Computed values

* In1 Pd2 Zn1 in Fm-3m, No. 225, (110) surface plane, 8.9-Å-thick slab: DFT-r2SCAN WF 4.69 eV
* Cu1 Sn1 Zr1 in Pnma, No. 62, (010) surface plane, 8.6-Å-thick slab: DFT-HSE06 WF 4.18 eV
* La2PdIn2 in C2/m, (010) surface, 6.0 Å film: r2SCAN+SOC WF 3.08 eV
* Ru1 Sn1 in Pm-3m, No. 221, (110) surface plane, 9.0-Å-thick slab: DFT-HSE06 (remark: doubtful: the k-mesh, or the interpolation on it, may be too coarse) WF 4.64 eV
* Pd2 S1 Se1 Te2 in P3m1, No. 156, two-dimensional crystal, thickness 1 layer: rVV10 (remark: doubtful) WF 6.10 eV
* MnAuO3 in P21/m, (100) surface, 8.9 Å film: DFT-PBEsol (remark: not the ground state; doubtful) WF 6.24 eV
* Co1 Ti2 Zn1 in P4/mmm, No. 123, (110) surface plane, 10.6-Å-thick slab: DFT-PBEsol WF 4.25 eV
* Sb1 Se1 Te1 in C2/m, No. 12, (100) surface plane, 6.3-Å-thick slab: mTASK WF 5.18 eV
* Cu2 Sc2 Sn1 in P4/mbm, No. 127, (101) surface plane, 7.8-Å-thick slab: DFT-HSE06 WF 3.12 eV
* La2 Pd6 Zn1 in P-3m1, No. 164, (0001) surface plane, 11.7-Å-thick slab: BEEF-vdW WF 4.68 eV
* Ta2WMn in Fm-3m, (110) surface, 8.8 Å film: HISS (remark: doubtful) WF 4.85 eV
* Ca1 Ir2 Zr1 in P4/mmm, No. 123, (110) surface plane, 4.5-Å-thick slab: HSE03 WF 3.54 eV
* Bi2 S1 Sc2 Sr2 in I4/mmm, No. 139, (100) surface plane, 12.2-Å-thick slab: DFT-PBEsol WF 3.00 eV
* Ge2 Ni2 Zr1 in P4/nmm, No. 129, (100) surface plane, 7.6-Å-thick slab: DFT-r2SCAN WF 4.17 eV
* Al1 Pb2 Ti5 in I4/mcm, No. 140, (101) surface plane, 9.3-Å-thick slab: WC WF 3.58 eV
* AgCu3 in Imma, (001) surface, 7.4 Å film: mBEEF (remark: doubtful) WF 4.31 eV
* Ba2 Bi2 S1 Y2 in I4/mmm, No. 139, (100) surface plane, 5.2-Å-thick slab: DFT-HSE06 WF 2.40 eV
* Al2 Au8 Zn1 in P-1, No. 2, (001) surface plane, 13.2-Å-thick slab: r2SCAN+SOC WF 4.95 eV
* Ga2 Rh3 V1 in P4/mmm, No. 123, (110) surface plane, 8.0-Å-thick slab: vdW-DF3-opt2 WF 4.94 eV
* Ag3 Au3 Ga1 in P63/m, No. 176, (10-11) surface plane, 7.6-Å-thick slab: MS-B86bl WF 4.48 eV
* C2 In1 Sb1 V4 in P-6m2, No. 187, (11-20) surface plane, 7.7-Å-thick slab: DFT-HSE06 WF 4.04 eV
* La3 Mg3 Pd1 Pt2 in P-62m, No. 189, (10-10) surface plane, 13.2-Å-thick slab: DFT-PBEsol WF 2.77 eV
* La1 N1 Ru2 Si2 in I4/mmm, No. 139, (100) surface plane, 4.1-Å-thick slab: DFT-r2SCAN WF 4.21 eV
* Ba3Zn4Ge2 in C2/m, (010) surface, 8.8 Å film: r2SCAN+SOC WF 2.60 eV